At the PBEsol level, HfNiGe in F-43m shows a harmonic average of the effective mass of holes over crystal directions of 0.531 m₀, a Voigt–Reuss–Hill shear modulus of 91.02 GPa, a polycrystalline Young's modulus (Hill) of 229.5 GPa, a C11 of 275.5 GPa and a C12 of 101.9 GPa. At the PBE level, MgO2Zn in P4/mmm (+4.5% shear deformation between [001] and [100]) (remark: doubtful) shows a harmonic average of the effective mass of holes over crystal directions of 0.761 m₀. At the r²SCAN level, hexagonal Na3Sb (under biaxial strain of +2% in the (0001) plane, other dimensions fixed) shows a harmonic average of the effective mass of holes over crystal directions of 0.341 m₀, an E_strained − E_unstrained of 3.633 meV per atom and an average in-plane stress (tensile positive) of 1.055 GPa. According to PBE+D3(BJ), 2H-S2Sn in P-3m1 ((0001) in-plane biaxial strain of -0.5%) has a harmonic average of the effective mass of holes over crystal directions of 0.879 m₀, a Voigt–Reuss–Hill shear modulus of 23.36 GPa, a polycrystalline Young's modulus (Hill) of 57.84 GPa, a C11 of 130.9 GPa and a C12 of 34.59 GPa. At the r²SCAN level, NaO2Tl in R-3m shows a harmonic average of the effective mass of holes over crystal directions of 1.143 m₀. According to PBEsol, C2SiTi in P3m1 (uniaxial strain ∥ [0001]: -1%) has a harmonic average of the effective mass of holes over crystal directions of 0.326 m₀, an E_strained − E_unstrained of 0.413 meV per atom and a σ_uniaxial (tensile > 0) of -1.077 GPa. According to r²SCAN, AsB2Sb in R3m (uniaxial strain ∥ [0001]: +1.5%) has a harmonic average of the effective mass of holes over crystal directions of 0.213 m₀, an E_strained − E_unstrained of 3.086 meV per atom and a σ_uniaxial (tensile > 0) of 4.152 GPa. According to PBEsol, AlInP2 in P3m1 ((0001) in-plane biaxial strain of +1.6%) has a harmonic average of the effective mass of holes over crystal directions of 0.296 m₀, a Voigt–Reuss–Hill shear modulus of 36.61 GPa, a polycrystalline Young's modulus (Hill) of 93.17 GPa, a C11 of 119.3 GPa and a C12 of 45.81 GPa.